First-principles data

We ran DFT-r2SCAN on Al4CO4 (Cmc21) (-2% uniaxial strain along [010]) and found that its calculated smallest direct gap is 4.479 eV.